Task: estimate the transition-state theory on r2SCAN+rVV10 result for the reaction C6H5S* + H* → PhSH at a full inhibitor layer of benzenethiol (bound by PhSH + NH2* → C6H5S* + NH3; 3.4 per nm²) on amorphous Si$_{3}$N$_{4}$ with 4.3 NH$_{2}$ and 4.3 NH per 100 Å² of surface (1.16 nm² surface unit cell) (remark: this method missed its lab check on layers' densities and losses; its edge-sharing tetrahedra may be unusually reactive; one patch of a glass that a learned potential made; the slab has a lower form; with estimated vibrations).
Answer: E$_{A}$ (Arrhenius) for volatile product desorption at 250 °C 0.72 eV, log10 of the pre-exponential of the product desorption step in s⁻¹ at 250 °C 16.8 and 250 °C desorption rate constant of the gaseous product, as log10(k/s⁻¹) 9.9

Task: estimate the transition-state theory on r2SCAN+rVV10 result for the reaction O-H* + HfCl4 → O-HfCl3* + HCl at a full inhibitor layer of bis(dimethylamino)dimethylsilane (bound by SiMe2(NMe2)2 + H* → SiC4H12N* + C2H7N; 2.1 per nm²) on amorphous SiO2 with 4.1 OH per nm² (1.45 nm² cell, gas at 10 Pa) (remark: not checked against measurements; one patch of a glass that a learned potential made; the slab has a lower form; with estimated vibrations).
Answer: E$_{A}$ (Arrhenius) for volatile product desorption at 250 °C 0.40 eV, log10 of the pre-exponential of the product desorption step in s⁻¹ at 250 °C 15.6 and 250 °C desorption rate constant of the gaseous product, as log10(k/s⁻¹) 11.8

Task: estimate the transition-state theory on r2SCAN+rVV10 result for the reaction [C6H5N]H* + Ru(EtCp)2 → [C6H5N]Ru(EtCp)* + EtCpH (Ru(EtCp)2 = bis(ethylcyclopentadienyl)ruthenium) at a full inhibitor layer of aniline (bound by aniline + OH* → C6H6N* + H2O; 2.7 per nm²) on amorphous TiO2 with 4.1 OH per nm² (1.46 nm² cell, gas at 10 Pa) (remark: not checked against measurements; one patch of a glass that a learned potential made; the separated products may be too high; with estimated vibrations).
Answer: E$_{A}$ (Arrhenius) for volatile product desorption at 250 °C 0.78 eV, log10 of the pre-exponential of the product desorption step in s⁻¹ at 250 °C 18.2 and 250 °C desorption rate constant of the gaseous product, as log10(k/s⁻¹) 10.7

Q: What does transition-state theory on rev-vdW-DF2//r2SCAN+rVV10 give for the reaction C5H7O2* + H2O → Hacac + OH* at a full inhibitor layer of acetylacetone (enol) (bound by Hacac → C5H7O2* + ½ H2; 3.3 per nm²) on Mo (110), bare (1.54 nm² surface unit cell, gas-phase pressure of 10 Pa) (remark: r2SCAN+rVV10 missed its lab check on layers' densities and losses; the reference surface relaxed to a lower form; with estimated vibrations)?
A: The E$_{A}$ (Arrhenius) for volatile product desorption at 250 °C is 1.33 eV and the 250 °C desorption rate constant of the gaseous product, as log10(k/s⁻¹) is 7.9.

Task: estimate the transition-state theory on r2SCAN+rVV10 result for the reaction MoO2Cl* + H2 → MoHO2* + HCl on amorphous WO3 with 4.1 OH per nm² (a model of tungsten's native oxide), carrying the product of O-H* + MoO2Cl2 → O-MoO2Cl* + HCl (1.46 nm² surface unit cell, gas-phase pressure of 10 Pa) (remark: not checked against measurements; one patch of a glass that a learned potential made; the precursor's own reaction is doubtful).
Answer: E$_{A}$ (Arrhenius) for volatile product desorption at 250 °C 0.25 eV, log10 of the pre-exponential of the product desorption step in s⁻¹ at 250 °C 14.5 and 250 °C desorption rate constant of the gaseous product, as log10(k/s⁻¹) 12.1

Q: What does transition-state theory on HSE06-D3(BJ)//r2SCAN+rVV10 give for the reaction CH3S* + H* → MeSH at a full inhibitor layer of methanethiol (bound by MeSH + OH* → CH3S* + H2O; 3.3 per nm²) on amorphous HfO2 with 6.7 OH per nm² (1.19 nm² cell) (remark: r2SCAN+rVV10 missed its lab check on layers' densities and losses; one patch of a glass that a learned potential made; with estimated vibrations)?
A: The E$_{A}$ (Arrhenius) for volatile product desorption at 250 °C is 1.38 eV and the 250 °C desorption rate constant of the gaseous product, as log10(k/s⁻¹) is 3.7.

Q: What does transition-state theory on r2SCAN+rVV10 give for the reaction F* + HfCl4 → Cl* + HfFCl3 on amorphous Al2O3 with 7.2 F per nm² (1.11 nm² cell, gas at 10 Pa) (remark: not checked against measurements; one patch of a glass that a learned potential made; other bonds change too; the slab has a lower form; with estimated vibrations)?
A: The E$_{A}$ (Arrhenius) for volatile product desorption at 250 °C is 1.52 eV, the log10 of the pre-exponential of the product desorption step in s⁻¹ at 250 °C is 18.4 and the 250 °C desorption rate constant of the gaseous product, as log10(k/s⁻¹) is 3.7.

Q: What does transition-state theory on rev-vdW-DF2//r2SCAN+rVV10 give for the reaction C6H15O3Si* + H2 → Si(nPr)(OMe)3 + H* at a full inhibitor layer of trimethoxy(propyl)silane (bound by Si(nPr)(OMe)3 → SiC6H15O3* + ½ H2; 1.9 per nm²) on bare Ru(0001) (1.57 nm² cell, gas at 10 Pa) (remark: r2SCAN+rVV10 missed its lab check on layers' densities and losses; the reference surface relaxed to a lower form)?
A: The E$_{A}$ (Arrhenius) for volatile product desorption at 250 °C is 0.90 eV and the 250 °C desorption rate constant of the gaseous product, as log10(k/s⁻¹) is 11.1.

Task: estimate the transition-state theory on r2SCAN+rVV10 result for the reaction C6H6N* + H* → aniline at a full inhibitor layer of aniline (bound by aniline + OH* → C6H6N* + H2O; 4.2 per nm²) on Cu$_{2}$O(100) with bridging OH at an areal density of 5.6/nm², standing in for copper's native oxide (1.43 nm² surface unit cell) (remark: this method missed its lab check on layers' densities and losses).
Answer: E$_{A}$ (Arrhenius) for volatile product desorption at 250 °C 1.74 eV, log10 of the pre-exponential of the product desorption step in s⁻¹ at 250 °C 18.5 and 250 °C desorption rate constant of the gaseous product, as log10(k/s⁻¹) 1.7

Task: estimate the transition-state theory on r2SCAN+rVV10 result for the reaction [C2H5O]* + MoOCl4 → Cl* + [C2H5O]MoOCl3 at a full inhibitor layer of ethanol (bound by EtOH → C2H5O* + ½ H2; 6.7 per nm²) on W (110), bare (1.48 nm² surface unit cell, gas-phase pressure of 10 Pa) (remark: not checked against measurements; each molecule is taken to wait as the bound ion; other bonds change too; with estimated vibrations).
Answer: E$_{A}$ (Arrhenius) for volatile product desorption at 400 °C 1.66 eV, log10 of the pre-exponential of the product desorption step in s⁻¹ at 400 °C 19.3 and 400 °C desorption rate constant of the gaseous product, as log10(k/s⁻¹) 6.9

Task: estimate the transition-state theory on r2SCAN+rVV10 result for the reaction O-H* + Hf(NMe2)4 → O-Hf(NMe2)3* + HNMe2 (Hf(NMe2)4 = tetrakis(dimethylamido)hafnium) at a full inhibitor layer of (dimethylamino)trimethylsilane (bound by SiMe3(NMe2) + H* → SiC3H9* + C2H7N; 2.5 per nm²) on native-oxide model for ruthenium consisting of a disordered RuO$_{2}$ layer on Ru(0001) with 3.8 OH per square nanometre (1.57 nm² surface unit cell, gas-phase pressure of 10 Pa) (remark: not checked against measurements; a surface atom is drawn up, over an unknown barrier; one patch of a glass that a learned potential made; the separated products may be too high; with estimated vibrations).
Answer: E$_{A}$ (Arrhenius) for volatile product desorption at 250 °C 0.68 eV, log10 of the pre-exponential of the product desorption step in s⁻¹ at 250 °C 18.7 and 250 °C desorption rate constant of the gaseous product, as log10(k/s⁻¹) 12.1

Q: What does transition-state theory on rev-vdW-DF2//r2SCAN+rVV10 give for the reaction [C4H10O3P]H* + Hf(NMe2)4 → [C4H10O3P]Hf(NMe2)3* + HNMe2 (Hf(NMe2)4 = tetrakis(dimethylamido)hafnium) at a full inhibitor layer of butylphosphonic acid (bound by BuPO3H2 + OH* → PC4H10O3* + H2O; 4.5 per nm²), less one molecule per cell, on hydroxylated ZrO$_{2}$(-111) in the monoclinic phase, with 4.5 bridging OH/nm² (1.33 nm² surface unit cell, gas-phase pressure of 10 Pa) (remark: not checked against measurements; a chelated product may be lower; the reference layer relaxed to a lower form; with estimated vibrations)?
A: The E$_{A}$ (Arrhenius) for volatile product desorption at 250 °C is 0.68 eV and the 250 °C desorption rate constant of the gaseous product, as log10(k/s⁻¹) is 12.9.

Q: What does transition-state theory on rev-vdW-DF2//r2SCAN+rVV10 give for the reaction [C2H5O]* + HfCp(NMe2)3 → NMe2* + [C2H5O]Hf(C5H5)(NMe2)2 (HfCp(NMe2)3 = (cyclopentadienyl)tris(dimethylamido)hafnium) at a full inhibitor layer of ethanol (bound by EtOH → C2H5O* + ½ H2; 4.7 per nm²), less one molecule per cell, on bare Cu(111) (1.48 nm² cell, gas at 10 Pa) (remark: not checked against measurements; with estimated vibrations)?
A: The E$_{A}$ (Arrhenius) for volatile product desorption at 250 °C is 0.75 eV and the 250 °C desorption rate constant of the gaseous product, as log10(k/s⁻¹) is 11.3.

Task: estimate the transition-state theory on r2SCAN+rVV10 result for the reaction [C4H9O3P]H* + Ru(EtCp)2 → [C4H9O3P]Ru(EtCp)* + EtCpH (Ru(EtCp)2 = bis(ethylcyclopentadienyl)ruthenium) at a full inhibitor layer of butylphosphonic acid (bound by BuPO3H2 + H* → PC4H10O3* + H2; 5.1 per nm²), less one molecule per cell, on Si(100)-(2×1) with H-Si-Si-H surface dimers (one H per dimer atom) (1.18 nm² surface unit cell, gas-phase pressure of 10 Pa) (remark: not checked against measurements; with estimated vibrations).
Answer: E$_{A}$ (Arrhenius) for volatile product desorption at 250 °C 1.05 eV, log10 of the pre-exponential of the product desorption step in s⁻¹ at 250 °C 17.7 and 250 °C desorption rate constant of the gaseous product, as log10(k/s⁻¹) 7.6

Q: What does transition-state theory on ωB97M-V//r2SCAN+rVV10 give for the reaction C5H7O2* + H2O → Hacac + OH* at a full inhibitor layer of acetylacetone (enol) (bound by Hacac + OH* → C5H7O2* + H2O; 3.1 per nm²) on amorphous Ta$_{2}$O$_{5}$ surface with an OH density of 4.7 nm⁻² (1.27 nm² surface unit cell, gas-phase pressure of 10 Pa) (remark: r2SCAN+rVV10 missed its lab check on layers' densities and losses; one patch of a glass that a learned potential made; the slab has a lower form; with estimated vibrations)?
A: The E$_{A}$ (Arrhenius) for volatile product desorption at 250 °C is 1.53 eV and the 250 °C desorption rate constant of the gaseous product, as log10(k/s⁻¹) is 4.9.

Q: What does transition-state theory on HSE06-D3(BJ)//r2SCAN+rVV10 give for the reaction C2H3O2* + H2 → AcOH + H* at a full inhibitor layer of acetic acid (bound by AcOH + OH* → C2H3O2* + H2O; 5.7 per nm²) on wz-CoO(0001) with 5.7 bridging OH nm⁻², as a model of the native oxide on cobalt (1.40 nm² surface unit cell, gas-phase pressure of 10 Pa) (remark: r2SCAN+rVV10 missed its lab check on layers' densities and losses)?
A: The E$_{A}$ (Arrhenius) for volatile product desorption at 250 °C is 1.39 eV and the 250 °C desorption rate constant of the gaseous product, as log10(k/s⁻¹) is 4.0.

Q: What does transition-state theory on optB88-vdW//r2SCAN+rVV10 give for the reaction O-H* + HfCpCl3 → O-Hf(C5H5)Cl2* + HCl (HfCpCl3 = trichloro(cyclopentadienyl)hafnium) on TiN(111), with a full layer of O in the places of the next N, and H on one O in three (0.93 nm² cell, gas at 10 Pa) (remark: not checked against measurements; other bonds change too)?
A: The E$_{A}$ (Arrhenius) for volatile product desorption at 250 °C is 0.33 eV and the 250 °C desorption rate constant of the gaseous product, as log10(k/s⁻¹) is 11.6.